First-principles data

- Sc2NiAu3 [P4mm]: r²SCAN reflectivity for light of wavelength 450 nm 48 %, reflectivity for light of wavelength 550 nm 48 %, reflectivity for light of wavelength 633 nm 42 %, reflectivity for light of wavelength 650 nm 41 %